Simulation summary

crystal  case  theory  remark  infrared intensity (per cell, field normal to the surface) [km/mol]
α-cristobalite SiO₂(101) surface with 4.9 single silanol groups per nm²  band of the O-H stretch of weakly hydrogen-bonded OH bonded to Si (the lower in wavenumber of 2 such; one mode per cell) at the reacting site before the step O-H* + Hf(OEt)4 → O-Hf(OEt)3* + EtOH, cell covering 1.6 square nanometres  rev-vdW-DF2  not checked against measurements  17